CaNiO₆Si₂ clinopyroxene (-2% uniaxial strain along [001]) was studied in DFT-PBE, where its net spin moment equals 0.20 μ_B/atom.
Within DFT-PBE, TiVO4 [I-4m2] (+0.75% biaxial strain in the (110) plane) is found to have a net spin moment of 0.16 μ_B/atom.